We ran DFT (r2SCAN) on the (001) surface plane of rubidium chlorochromate (RbCrO3Cl) in P2_1/c, No. 14 (outermost layer O, subsurface O, from the bulk band edges) and found that its electron affinity χ is 4.58 eV. We ran DFT (r2SCAN) on As4 Ga2 Mg1 Si1 (102) in I-42m, No. 121 (outermost layer As4 Ga2 Mg1 Si1, subsurface As4 Ga2 Mg1 Si1, from the bulk band edges) and found that its electron affinity χ is 4.11 eV. We ran hybrid DFT (HSE06) on Ge1 O6 Se2 (011) in P2_1/c, No. 14 (outermost layer O, subsurface Se and O, from the bulk band edges) and found that its electron affinity χ is 2.83 eV. We ran hybrid DFT (HSE06) on Mo1 O7 Te2 (001) in P2_1/c, No. 14 (outermost layer O, subsurface MoO2, from the bulk band edges) and found that its electron affinity χ is 4.51 eV. When Ca2 O5 W1 (001) in C2, No. 5 (outermost layer O, subsurface Ca, from the bulk band edges) is calculated with DFT (r2SCAN), the electron affinity χ is 1.50 eV. We ran r2SCAN+rVV10 on Gd1 H2 N1 O5 (001) in P2_1, No. 4 (outermost layer O (out of NO2), subsurface NO (out of NO2) and O, from the bulk band edges) and found that its electron affinity χ is 4.84 eV. When La5 O13 Si3 (0001) in P6_3/m, No. 176 (outermost layer La, subsurface 3 O, from the bulk band edges) is calculated with DFT (r2SCAN), the electron affinity χ is 2.01 eV. When Hf3 O12 Sn1 Sr4 (001) in P-1, No. 2 (outermost layer Sr2O2, subsurface 2 O and 2 Hf, from the bulk band edges) is calculated with DFT (r2SCAN), the electron affinity χ is -0.56 eV.